First-principles data

* Ca2RuIrSn4 [Amm2], Cu substituting for Ir, 1 in 4: r2SCAN meta-GGA unit-cell parameter a 7.546 angstrom, b-axis lattice constant 4.321 angstrom, unit-cell edge length c 10.94 angstrom, average distance from the dopant site to its 9 nearest neighbors 2.898 angstrom, ΔV_atom/V_atom 0.000 %
* RuB [Immm], Fe substituting for Ru, 6.25% Fe: r2SCAN meta-GGA unit-cell parameter a 2.905 angstrom, b-axis lattice constant 4.915 angstrom, unit-cell edge length c 5.684 angstrom, average distance from the dopant site to its 6 nearest neighbors 2.125 angstrom, ΔV_atom/V_atom -1.092 %
* MgCdZn4O6 [Pm], In-for-Mg substitution (InMg), 1-in-4 replacement: r2SCAN meta-GGA unit-cell parameter a 5.702 angstrom, b-axis lattice constant 3.291 angstrom, unit-cell edge length c 8.104 angstrom, average distance from the dopant site to its 4 nearest neighbors 2.089 angstrom, ΔV_atom/V_atom 1.699 %
* CdHgZnTe3 [P3m1]: HSE06 hybrid DFT unit-cell parameter a 4.543 angstrom, unit-cell edge length c 22.28 angstrom
* Heusler TiCo2Al [Fm-3m], W substituting for Ti, 12.5% W: DFT (PBEsol) unit-cell parameter a 5.775 angstrom, average distance from the dopant site to its 8 nearest neighbors 2.481 angstrom, ΔV_atom/V_atom 0.672 %
* La4Te3S [R-3m]: r2SCAN meta-GGA unit-cell parameter a 4.443 angstrom, unit-cell edge length c 44.81 angstrom
* GaBSb2 [R3m]: DFT (PBEsol) unit-cell parameter a 3.994 angstrom, unit-cell edge length c 19.97 angstrom
* Au2In3 [P-3m1], Ag-for-Au substitution (AgAu), with 25% silver: r2SCAN meta-GGA unit-cell parameter a 4.600 angstrom, unit-cell edge length c 6.331 angstrom, average distance from the dopant site to its 11 nearest neighbors 3.141 angstrom, ΔV_atom/V_atom -0.181 %
* YTeBr [Pmmn]: r²SCAN+D3(BJ) unit-cell parameter a 4.216 angstrom, b-axis lattice constant 6.080 angstrom, unit-cell edge length c 8.133 angstrom
* UNi2 [P6_3/mmc]: DFT (PBEsol) unit-cell parameter a 4.840 angstrom, unit-cell edge length c 8.129 angstrom [measured: a = 4.966, c = 8.252 Å (C14, X-ray diffraction)]
* IrCo10Ni3 [P3m1], Mn-for-Ni substitution (MnNi) (site 2 of 3), with 11.1% manganese: DFT (PBEsol) unit-cell parameter a 2.504 angstrom, unit-cell edge length c 27.86 angstrom, average distance from the dopant site to its 12 nearest neighbors 2.514 angstrom, ΔV_atom/V_atom -0.033 %
* Hf5FeSb2 [C2/c], Zn-for-Fe substitution (ZnFe), 1-in-4 replacement: r2SCAN meta-GGA unit-cell parameter a 12.19 angstrom, b-axis lattice constant 10.85 angstrom, unit-cell edge length c 5.538 angstrom, average distance from the dopant site to its 10 nearest neighbors 2.769 angstrom, ΔV_atom/V_atom -0.019 %
* PtAgBi2 [P-3m1]: r2SCAN meta-GGA unit-cell parameter a 4.451 angstrom, unit-cell edge length c 5.727 angstrom
* ZrPtGe [P6_3mc]: r2SCAN meta-GGA unit-cell parameter a 4.298 angstrom, unit-cell edge length c 6.747 angstrom, D_calc 11.04 g/cm³, mean nearest-neighbour (NN) spacing 2.628 angstrom, min. internuclear distance 2.578 angstrom
* fergusonite LuNbO4, Sb substituting for Lu, 12.5% Sb: HSE06 hybrid DFT unit-cell parameter a 6.974 angstrom, b-axis lattice constant 10.89 angstrom, unit-cell edge length c 5.029 angstrom, average distance from the dopant site to its 8 nearest neighbors 2.405 angstrom, ΔV_atom/V_atom 0.800 %
* BeHgS2 [R3m]: r2SCAN meta-GGA unit-cell parameter a 3.751 angstrom, unit-cell edge length c 19.34 angstrom
* stannite-type Cu2HgSiTe4, Sb-for-Te substitution (SbTe), 1-in-16 replacement: r2SCAN meta-GGA unit-cell parameter a 6.132 angstrom, unit-cell edge length c 11.90 angstrom, average distance from the dopant site to its 4 nearest neighbors 2.591 angstrom, ΔV_atom/V_atom -0.137 %
* NbMoSe3Te [P-3m1], Bi-for-Se substitution (BiSe) (site 3 of 3), 1-in-18 replacement: r²SCAN+rVV10 unit-cell parameter a 3.451 angstrom, unit-cell edge length c 26.63 angstrom, average distance from the dopant site to its 3 nearest neighbors 2.870 angstrom, ΔV_atom/V_atom 0.844 %
* USeTe [Pnma]: DFT (PBEsol) unit-cell parameter a 7.716 angstrom, b-axis lattice constant 4.163 angstrom, unit-cell edge length c 9.149 angstrom
* MgScTiS4 [Imma], Co substituting for Ti, 1 in 4: r2SCAN meta-GGA unit-cell parameter a 7.364 angstrom, b-axis lattice constant 7.489 angstrom, unit-cell edge length c 10.48 angstrom, average distance from the dopant site to its 6 nearest neighbors 2.514 angstrom, ΔV_atom/V_atom -0.722 %
* Sr2FeGa3 [P63/mmc]: DFT (PBEsol) (remark: not the ground state) unit-cell parameter a 5.873 angstrom, unit-cell edge length c 8.465 angstrom
* Ge7S3SeTe3 [P1]: DFT (PBEsol) unit-cell parameter a 3.962 angstrom, b-axis lattice constant 4.176 angstrom, unit-cell edge length c 19.71 angstrom
* YCu2O4 [I4_1/a], Gd-for-Y substitution (GdY), 1-in-4 replacement: DFT (PBEsol) unit-cell parameter a 5.622 angstrom, unit-cell edge length c 9.538 angstrom, average distance from the dopant site to its 8 nearest neighbors 2.390 angstrom, ΔV_atom/V_atom 0.617 %
* famatinite Cu3SbS4 [I-42m], Te-for-Cu substitution (TeCu) (site 1 of 2), 1-in-12 replacement: r2SCAN meta-GGA unit-cell parameter a 5.439 angstrom, unit-cell edge length c 10.88 angstrom, average distance from the dopant site to its 4 nearest neighbors 2.833 angstrom, ΔV_atom/V_atom 3.823 %
* Y2Cr2CSi2 [C2/m]: r2SCAN meta-GGA unit-cell parameter a 10.54 angstrom, b-axis lattice constant 3.723 angstrom, unit-cell edge length c 6.974 angstrom
* ordered SnS0.5Se0.5 [Pmc2_1]: r²SCAN+rVV10 unit-cell parameter a 4.041 angstrom, b-axis lattice constant 4.532 angstrom, unit-cell edge length c 11.40 angstrom, D_calc 5.542 g/cm³, mean nearest-neighbour (NN) spacing 2.663 angstrom, mean interlayer spacing ⟨d⟩ 5.700 angstrom
* Cd5Hg2Te7 [Cm]: r2SCAN meta-GGA unit-cell parameter a 8.042 angstrom, b-axis lattice constant 4.643 angstrom, unit-cell edge length c 26.62 angstrom
* CrNi2 [I4/mmm]: r2SCAN meta-GGA unit-cell parameter a 2.437 angstrom, unit-cell edge length c 10.72 angstrom, D_calc 8.833 g/cm³, mean nearest-neighbour (NN) spacing 2.437 angstrom, min. internuclear distance 2.437 angstrom
* MgTa2S4 [Imm2], Sb substituting for S (4-fold site), 1 in 20: r2SCAN meta-GGA unit-cell parameter a 3.367 angstrom, b-axis lattice constant 13.43 angstrom, unit-cell edge length c 5.781 angstrom, average distance from the dopant site to its 4 nearest neighbors 2.772 angstrom, ΔV_atom/V_atom 1.814 %
* Fe8Sn [I4/mmm]: DFT (PBEsol) unit-cell parameter a 7.523 angstrom, unit-cell edge length c 3.563 angstrom, D_calc 9.311 g/cm³, mean nearest-neighbour (NN) spacing 2.299 angstrom, min. internuclear distance 2.228 angstrom
* MgHg4Zn3S8 [P3m1]: r2SCAN meta-GGA unit-cell parameter a 4.003 angstrom, unit-cell edge length c 26.57 angstrom
* Ga2AlN3 [Cc], P-for-N substitution (PN) (site 2 of 3), 1-in-24 replacement: HSE06 hybrid DFT unit-cell parameter a 9.558 angstrom, b-axis lattice constant 5.514 angstrom, unit-cell edge length c 6.066 angstrom, average distance from the dopant site to its 4 nearest neighbors 2.207 angstrom, ΔV_atom/V_atom 2.815 %